Hf$_{4}$Al$_{2}$CN (#164) by PET-OMat-S (machine-learned potential) → lowest optical phonon frequency at Γ (imaginary shown as negative) 51.48 1/cm
BaAlSiH(11$\bar{2}$0) surface (#156), thickness t = 8.6 Å by DFT (PBE) (remark: doubtful: it includes the strain energy of another functional's geometry) → surface energy 0.8 J/m^2
cadmium zirconium oxide (Cd$_{2}$ZrO$_{4}$) (#227), neutral missing Zr atom, supercell of 28 atoms by DFT (PBEsol) → total spin magnetic moment of the cell 4 Bohr magnetons, highest spin magnetic moment among all atomic sites 0.468 Bohr magnetons
cobalt monosilicide (CoSi) (#62) by PBE+rVV10L → mean density of states in a window of roughly ±0.4 eV centred on E$_{F}$ 0.553 states/eV per atom